HfBiCa2O6 in R3
functional: r²SCAN
elastic tensor component C15: 4.4 GPa

GaRh2YCa in Imm2
functional: r²SCAN
elastic tensor component C44: 21.1 GPa
elastic tensor component C55: 35.0 GPa
elastic tensor component C66: 49.4 GPa